Computed values

compound, symmetry, functional, result, measured
AlN, P63/mmc, r²SCAN+rVV10, crystal density 2.230 g/cm³; average nearest-neighbour interatomic distance 1.792 Å; cell parameter a 3.104 Å; unit-cell parameter c 7.317 Å; average Al-site bond length (3 nearest neighbors) 1.792 Å, "AlN (graphite-like (g-AlN), P63/mmc): a = 3.08 Å (film, few-monolayer epitaxial layer on nitrided Si(111)); AlN (hexagonal, P63mc): density = 3.26 g/cm³ (theoretical)"
Cd7S2Se5, No. 71, PBE, crystal density 6.452 g/cm³; average nearest-neighbour interatomic distance 2.804 Å; cell parameter a 4.006 Å; b lattice parameter 5.687 Å; unit-cell parameter c 28.15 Å; average Cd-site bond length (6 nearest neighbors) 2.841 Å, -
SiSCl2, No. 12, rVV10, crystal density 2.379 g/cm³; average nearest-neighbour interatomic distance 2.144 Å; cell parameter a 14.47 Å; b lattice parameter 3.146 Å; unit-cell parameter c 9.024 Å; angle β between the conventional lattice vectors a and c 117.1 deg, "SiSCl2 (phase not stated): density = 2.04 g/cm³ (138 K, monoclinic, X-ray density)"
ordered Ga0.2Sc0.8N, No. 166, PBEsol, crystal density 4.919 g/cm³; average nearest-neighbour interatomic distance 2.203 Å; cell parameter a 3.138 Å; unit-cell parameter c 37.94 Å; average Ga-site bond length (6 nearest neighbors) 2.162 Å, -